DFT results

| formula | symmetry | system | method | remark | specific surface energy [J m-2] |
|---|---|---|---|---|---|
| Ge₆Lu₂Pt | C2/m, monoclinic | (001) slab | DFT (r2SCAN) | - | 1.03 |
| Cu₄ScSe₄ | P-3m1, trigonal | (01-12) slab | DFT (r2SCAN) | - | 0.20 |
| Cl₄Cs₂Mg | Pnma, orthorhombic | (102) slab | r2SCAN+rVV10 | - | 0.22 |
| AgAuS₄SiZn | I-4, tetragonal | (101) slab | r2SCAN+rVV10 | perhaps lowered by a distortion | 0.50 |
| Ga2GeTe2 | P-3m1 | (10-12) surface | r2SCAN+rVV10 | - | 0.68 |
| γ-Cu₂O₇V₂ | - | (001) slab | r2SCAN+U | - | 0.66 |
| CGaLa₃ | Pnma, orthorhombic | (001) slab | DFT (r2SCAN) | - | 0.82 |
| Ag₂Hg₂SbZr₁₅ | R-3c, rhombohedral | (01-18) slab | r2SCAN+rVV10 | - | 2.02 |